Computed values

Within rMS-RPBEl, ordered TiS0.5Se0.5Te in P3m1, trigonal (remark: doubtful: it includes the strain energy of another functional's geometry) is found to have a formation energy from the elements of -1.0 eV per atom. AlIn<sub>2</sub>NAs<sub>2</sub> in P3m1 was studied in HSE06 hybrid DFT, where its formation energy from the elements equals -0.2 eV per atom.